Calculated properties

[LDA] Cr2Cu2C (P4/mmm) (remark: not the ground state; doubtful: it includes the strain energy of another functional's geometry): formation energy = 0.62 eV/atom
[r2SCAN] HfVO4 (P21) (remark: doubtful: it includes the strain energy of another functional's geometry): formation energy = -3.22 eV/atom
[PBEsol] Ru₂TaW (Pmmm): formation energy = -0.04 eV/atom
[r2SCAN] AlBa₂O₆V (Pmm2) (remark: doubtful: it includes the strain energy of another functional's geometry): formation energy = -2.99 eV/atom
[PET-OMat-S (machine-learned potential)] ISb₂Se₈ (I422): formation energy = 0.04 eV/atom
[PBE] LaAl2P (P6222): formation energy = -0.44 eV/atom
[vdW-DF] Ba₂O₉SnSrTi₂ (Cmmm): formation energy = -3.05 eV/atom
[r2SCAN] anti-Ruddlesden-Popper Ca₄OSb₂: formation energy = -1.85 eV/atom
[SCAN] SnGeSSe (R3m): formation energy = -0.28 eV/atom
[PBE+D3(BJ)] GeSSe (P3m1): formation energy = -0.24 eV/atom
[r2SCAN] Ti4In2CN (P-3m1) (remark: doubtful: it includes the strain energy of another functional's geometry): formation energy = -1.02 eV/atom
[rSCAN] As₂PbSn (P-6m2) (remark: doubtful: it includes the strain energy of another functional's geometry): formation energy = 0.05 eV/atom
[LDA] Au₂FeNi (P4/mmm) (remark: not the ground state; doubtful: it includes the strain energy of another functional's geometry): formation energy = 0.20 eV/atom
[PBEsol] FeLa₂MnO₆ (Fm-3m) (remark: doubtful: it includes the strain energy of another functional's geometry): formation energy = -2.61 eV/atom
[MS2] HfMoS₅ (Pm) (remark: doubtful: it includes the strain energy of another functional's geometry): formation energy = -0.58 eV/atom
[PBEsol] A15 NiV₃: formation energy = -0.17 eV/atom